First-principles data

The reaction GeH4(g) + Cl* → GeH3* + HCl(g) (exchange with a surface group; the two bonds swap partners) at a surface Si atom on Cl-covered Si(111) (1.15 nm² cell) was studied in rev-vdW-DF2//r2SCAN+rVV10 (remark: not checked against measurements), where its adsorption energy prior to reaction (negative values indicate binding) equals -0.14 eV, its reaction energy with reactants and products at infinite separation equals 0.49 eV, its ΔE (separated reactants → adsorbed products, before desorption) equals 0.31 eV and its energy cost of releasing the product molecule from the surface into the gas phase equals 0.17 eV.

O at the coincidence interface of Ir(111) with two sheets of graphene (most stable interstitial site, one solute atom per 0.83 nm², matched at 13:16 surface cells, rotated by 13.9°, graphene strained by -0.5% and -0.5%) was studied in r2SCAN+rVV10 (remark: not checked against measurements; an idealized interface, with no sites tried inside the graphene), where its segregation energy ΔE_seg from a bulk Ir substitutional site (negative if bound) equals -3.70 eV.